HSE06 ΔSCF on r²SCAN+rVV10 geometries run on surface-hydroxylated m-HfO2(001) (7.6 OH_br/nm²), surface O atom (bonded to 2 Hf, and to Si of the adsorbate; accepting an H bond from O; 0.2 Å below the adsorbate-free surface's top heavy atom) beside intact adsorbed SiF4, surface coverage 0.95 nm⁻² (remark: its lab check passed, but had no case like this) finished: BE(O 1s) relative to E_vac of the surface prior to adsorption (single-line experimental calibration) = 536.49 eV, oxygen 1s core-electron binding energy shift (ΔCEBE) from the same level in the substrate = 1.18 eV
r²SCAN ΔSCF on r²SCAN+rVV10 geometries run on α-cristobalite SiO2(101) with 4.9 single silanols per nm², O atom (in C3H9O4Si; bonded to O and C; accepting an H bond from O) of the adsorbed product of the step O-SiMe2(OMe)* + O3 → O-SiMe(OMe)(OOOMe)* (earlier: SiMe2(OMe)2 binds at O-H and loses OMe as MeOH), coverage 0.61 per nm² (remark: its lab check passed, but had no case like this; the product may have lower forms) finished: BE(O 1s) relative to E_vac of the surface prior to adsorption (single-line experimental calibration) = 539.91 eV, oxygen 1s core-electron binding energy shift (ΔCEBE) from the same level in the substrate = 1.94 eV, O 1s initial-state shift vs. the substrate line = 2.30 eV, final-state term of ΔE_B(O 1s) relative to the substrate peak = -0.36 eV
r²SCAN ΔSCF on r²SCAN+rVV10 geometries run on non-crystalline Al2O3 carrying 7.2 OH per nm² of surface, surface O atom (bonded to 2 Al; accepting an H bond from N; 1.0 Å below the adsorbate-free surface's top heavy atom) beside reacted Ta(NtBu)(NEt2)3 (turned into C16H41N4Ta (with H2 from the slab, on O)), surface coverage 0.45 nm⁻² (remark: its lab check passed, but had no case like this; one small patch, and a learned potential made the glass; the surface is metastable, as it has a lower form; other products may be lower) finished: BE(O 1s) relative to E_vac of the surface prior to adsorption (single-line experimental calibration) = 534.45 eV, oxygen 1s core-electron binding energy shift (ΔCEBE) from the same level in the substrate = -1.58 eV, O 1s initial-state shift vs. the substrate line = -1.46 eV, final-state term of ΔE_B(O 1s) relative to the substrate peak = -0.12 eV